Computed values

Within SG4, Po_Br (q = 0) in Br1 Po1 Sc1 [Pmmn] (24-atom simulation cell, with respect to the elemental phases) (remark: doubtful: it includes the strain energy of another functional's geometry) is found to have a defect formation energy of 2.27 eV.
Within rev-vdW-DF2, a sheet of OsOCl2 [Immm] (2 layers) is found to have an energy of cleavage of 0.30 J/m^2.
Within r2SCAN+D3(BJ), Nb_Ti (q = 0) in C3 Nb2 Ti2 [P-1] (28-atom supercell) is found to have a N(E) within ~0.4 eV of EF of 0.366 states/eV per atom.
As_N (site 1 of 3) in C1 Hf2 N5 Zr4 [Pmmm] (1 in every 20 substituted) was studied in HSE06, where its N(E) within ~0.4 eV of EF equals 0.268 states/eV per atom.
Within PBEsol, a (100)-oriented slab of Ca1 Ga1 Ir2 Si1 (ca. 8 Å thick, in the ordered crystal's own setting, outermost Ca sites occupied by Eu) is found to have an avg. NN distance rNN of 2.517 angstrom, a distance between the outermost atomic planes of 6.340 angstrom and a dNN between a substituted site and the rest of the film of 3.077 angstrom.
Within PBEsol, the (110) surface of YScPd2 [P4/mmm] (7.1 Å film) (remark: doubtful) is found to have a N(E) within ~0.2 eV of EF of 0.588 states/eV per atom.
Au_Ag (q = 0) (11-fold site) in Ag7 Au4 [P-6m2] (33-atom supercell) was studied in r2SCAN+SOC, where its N(E) within ~0.4 eV of EF equals 0.269 states/eV per atom.
A (11-20)-oriented surface of Co1 Ni2 Ru1 [P-6m2] (3.8 Å thick) was studied in WC, where its WF equals 4.20 eV.
Within DD-RSH-CAM, Mg_Pb (q = 0) (site 1 of 3) in Mg1 Pb3 S3 Se1 [R3m] (32-atom supercell) is found to have a computed max. energy gap near EF of 0.921 eV and a computed ε(lowest unoccupied) − ε(highest occupied) of 0.921 eV.
Ga1 Rh1 Sb1 [F-43m] was studied in PBEsol+DMFT, where its highest long-lived on-site d-electron moment in the paramagnetic (PM) phase equals 0.000 Bohr magnetons, its largest instantaneous d-shell magnetic moment equals 1.120 Bohr magnetons and its quasiparticle mass enhancement 1/Z equals 1.032.
Within HSE06, a (10-11)-oriented surface of Ag6 Mg8 Sn1 [R-3] (12.8 Å thick) is found to have a WF of 3.98 eV.
Within OFR2, a (100)-oriented surface of Ag1 Au2 In2 [Pmmn] (9.2 Å thick) (remark: doubtful: it includes the strain energy of another functional's geometry) is found to have a surface formation energy of 0.76 J/m^2.